According to HSE06, Pb₄SSe₂Te [R3m] has a calculated E_gap of 0.9 eV. According to HSE06, HfThCl₈ [I-4m2] has an atomic volume of 25 Å3/atom.